First-principles data

r2SCAN+rVV10 gives the reaction Ru(chd)(CO)3 → C9H7O3Ru* + H* (by C-H scission; Ru(chd)(CO)3 = tricarbonyl(1,3-cyclohexadiene)ruthenium) at a full inhibitor layer of butanal (bound by butanal → C4H7O* + ½ H2; 3.8 per nm²), less one molecule per cell, on bare Ru(0001) (1.57 nm² cell) (remark: not checked against measurements; the inhibitors move aside, over an unknown barrier) a ΔE<sub>rxn</sub> (separated reactants → adsorbed products) of -1.56 eV.
HSE06-D3(BJ)//r2SCAN+rVV10 predicts that the reaction Ru(acac)2(CO)2 → Ru(acac)2(CO)* + CO (Ru(acac)2(CO)2 = bis(acetylacetonato)dicarbonylruthenium) on SiOCH, modeled as methylated amorphous SiO<sub>2</sub> with 2.8 Si-CH<sub>3</sub> and 1.4 OH per nm² (1.45 nm² surface unit cell) (remark: not checked against measurements; one patch of a glass that a learned potential made; the slab may have a lower form) has a ΔE<sub>rxn</sub> (separated reactants → adsorbed products) of 0.20 eV, a ΔE<sub>rxn</sub> (separated reactants → separated products) of 0.45 eV and a byproduct desorption energy, E<sub>des</sub> of 0.25 eV.
r2SCAN+rVV10//rev-vdW-DF2 gives the decomposition of surface-bound C<sub>2</sub>H<sub>2</sub> to 2 surface-bound CH fragments on the Mo(110) facet (remark: not checked against measurements) a ΔE of reaction with adsorbates at infinite separation of -0.13 eV.
RPBE//rev-vdW-DF2 predicts that cyclo[CH(SiCl<sub>3</sub>)CHCHCHCH]* → C5H5* + SiCl<sub>3</sub>* on the Si-terminated PtSi(011) surface (b < a < c) (remark: not checked against measurements) has a ΔE of reaction with adsorbates at infinite separation of 0.05 eV.